Simulation summary

RuTaO4 (P21212) by DFT (r2SCAN) -> density 8.68 g/cm³, energy above competing phases 64 meV/atom, cohesive energy 6.46 eV/atom
Cd3In3As2PSe3 (Cm) by an optimally tuned hybrid (PBE-based) -> tuned share of exact exchange at short range 26.5 %, spread of the Wannier function that it's tuned on 3.67 Å²
ReCoAlSi (F-43m) by DFT (r2SCAN) -> bulk modulus 243 GPa
CdInF3 (Pnma) by r2SCAN+rVV10 -> net moment 0.00 μB/atom
LiInO2 (C2/m) by DFT (r2SCAN) -> density 5.87 g/cm³, energy above competing phases 8 meV/atom, cohesive energy 4.36 eV/atom
SrBiTaO4F2 (Pc) by r2SCAN+rVV10 -> net moment 0.00 μB/atom
Hf4GaBi2N2 (P63/mmc), (0001) surface by DFT (r2SCAN) -> work function 3.68 eV
MoNiPd (Pmmn) by DFT (r2SCAN) -> energy of formation -0.03 eV/atom